Calculated properties

formula & symmetry & system & method & remark & result \\
\hline
amorphous In-Ga-Zn-O (In:Ga:Zn = 1:3:2) & - & Zn atom (bonded to 4 O; 2.37 Å from the defect) at an O vacancy holding one H (charge -1; as H on metal; the missing O was bonded to 2 In and 1 Ga; nearest metals In at 1.4 Å, In at 1.8 Å, Ga at 2.3 Å, Zn at 3.4 Å and Zn at 3.4 Å) & LAK on r²SCAN geometries & such values missed their lab check; a learned potential made the glass; metals trap two of the electrons, and in HSE06 such forms are almost never as stable as charge +1 & quadrupole coupling C_Q of ⁶⁷Zn 27.1 MHz \\
baddeleyite-type HfO2 & - & H_{i}–Ti_{Hf}, charge 0, spin 1/2, about C1 symmetry, nucleus: Hf with 7 O at 2.06 to 2.25 Å, 3.32 Å from the atom with the most spin & DD-PBE0 on HSE06 geometries & hardly checked against measurements for such a metal; the isotropic part lacks core polarization & isotropic ¹⁷⁷Hf hyperfine coupling a 9.62 MHz; axial ¹⁷⁷Hf hyperfine coupling b (A∥ = a + 2b) -0.23 MHz \\
the reaction Ir(CH2CHCH2)2* → Ir(CH2CHCH2)* + CH2CHCH2* on Al/Ir-terminated IrAl(110) & - & - & r²SCAN+rVV10//rev-vdW-DF2 & this method puts whole depositions too far uphill; a bond is so stretched that an adsorbate may be little more than its pieces & reaction energy (each species adsorbed separately) -0.27 eV \\
dissociation of adsorbed CH3C(CH)NCHCHNC(CH3)CH3 into adsorbed CH3C(CH)NCHCHNC(CH2)CH3 and H on the Al/Ni-terminated NiAl(110) surface & - & - & rev-vdW-DF2 & not checked against measurements & reaction energy (each species adsorbed separately) 0.14 eV \\
SiH2* on Si-terminated PtSi(011) (setting with b < a < c) & - & - & RPBE//rev-vdW-DF2 & the same calculation in rev-vdW-DF2 missed its lab check & formation energy (against SiH4(g) and H2(g)) -0.11 eV \\
isolated Cr⁰–Te⁰ atom pair & - & lowest electronic state found, head-on collision, by centre-of-mass energy & scalar-relativistic r²SCAN & not checked against measurements & distance of closest approach (at 1 eV) 1.918 Å; distance of closest approach (at 3 eV) 1.829 Å; distance of closest approach (at 10 eV) 1.647 Å; distance of closest approach (at 30 eV) 1.410 Å; distance of closest approach (at 100 eV) 1.126 Å; distance of closest approach (at 300 eV) 0.864 Å \\
the reaction Si3H8* → SiH3SiH2* + SiH3* on Co/Si-terminated CoSi(100) & - & - & rev-vdW-DF2 & not checked against measurements; an adsorbate has partly split & reaction energy (each species adsorbed separately) -0.33 eV \\
gaseous ReO2Br & - & name: bromodioxorhenium & ωB97X-D3(BJ) & - & Re-O distance (center to ligand) 1.676 Å; Re-Br distance 2.345 Å; Br-Re-O angle 123 degrees; O-Re-O angle 115 degrees \\
the Σ5 (310)[001] symmetric tilt grain boundary in rock-salt TiN & - & - & PBEsol & not checked against measurements & grain boundary energy 2.095 J/m² \\
wurtzite GaN & P63mc & Mn on Ga's site next to a vacancy of Ga, net spin 2 μB at charge -1 and 3 μB at charge -2 & r2SCAN & the spin is unsure; may be a broken-symmetry spin state & mass-weighted displacement ΔQ between the charge states (-1/-2) 1.22 amu^½ Å; largest displacement of an atom between the charge states (-1/-2) 0.11 Å \\
gas-phase dissociative electron attachment e⁻ + ZnHMe → ZnH⁻ + CH3 & - & - & PBE0-D3(BJ)//ωB97X-D3(BJ) & not checked against measurements & thermochemical threshold energy at 0 K 2.25 eV \\
gas-phase reaction BH2F → BH2 + F & - & - & PBE0-D3(BJ) & not checked against measurements & bond dissociation enthalpy at 298 K 691.9 kJ/mol; reaction entropy at 298 K and 1 bar 130 J/(mol K) \\